{"compound": "orthorhombic SSeTi", "space_group": "#74", "method": "r2SCAN", "shear modulus [GPa]": 30, "Young's modulus [GPa]": 75}
{"compound": "CaAl2S4", "space_group": "Fddd", "method": "r2SCAN", "shear modulus [GPa]": 27, "Young's modulus [GPa]": 68}
{"compound": "monoclinic Rh₂SbTe₃", "space_group": "#7", "method": "r2SCAN", "shear modulus [GPa]": 62, "Young's modulus [GPa]": 155}
{"compound": "MgZn4Al10O20", "space_group": "R3m", "method": "r2SCAN", "shear modulus [GPa]": 104, "Young's modulus [GPa]": 268}